First-principles data

compound, case, method, remark, energy of the conduction valley at 0.21 of the way from Γ to Z relative to the band edge in the undoped host [eV], "energy of the R conduction valley above the CBM, undoped host [eV]"
"Ge-doped InAlP2 (P-4m2, 1.4×10²¹ cm⁻³, 12.5% of In sites substituted)", "ordered alloy, periodic array of neutral dopants, at the undoped r2SCAN lattice, no spin-orbit coupling", LAK on r2SCAN geometries, not checked against measurements, 0.137, 0.324